{"compound": "reaction Ru(dmbd)(CO)3* + O* → Ru(CH3C(CH)C(CH2)CH3)(CO)3* + OH* on Ru(0001) precovered with 5.0 O per nm²", "system": "1.59 nm² cell, dmbd: 2,3-dimethylbutadiene", "method": "harmonic transition-state theory on optB88-vdW//rev-vdW-DF2", "remark": "the same calculation in rev-vdW-DF2 missed its lab check on clean surfaces' barriers; may be too fast, as any rise to the separated fragments isn't counted", "common logarithm of the rate constant of the forward reaction in s⁻¹ per site, at 200 °C and unit coverages": 0.1, "common logarithm of the rate constant of the forward reaction in s⁻¹ per site, at 300 °C and unit coverages": 2.5, "common logarithm of the rate constant of the forward reaction in s⁻¹ per site, at 400 °C and unit coverages": 4.2}
{"compound": "reaction N2H4* + O* → NH2NH* + OH* on the Mo(111) surface", "method": "harmonic transition-state theory on r²SCAN+rVV10//rev-vdW-DF2", "remark": "the same calculation in rev-vdW-DF2 missed its lab check on barriers", "common logarithm of the rate constant of the forward reaction in s⁻¹ per site, at 200 °C and unit coverages": 13.0, "common logarithm of the rate constant of the forward reaction in s⁻¹ per site, at 300 °C and unit coverages": 13.0, "common logarithm of the rate constant of the forward reaction in s⁻¹ per site, at 400 °C and unit coverages": 12.9, "log10 of the reverse rate coefficient in s⁻¹ per surface site at 300 °C, for unit coverages of the reacting species": 6.9}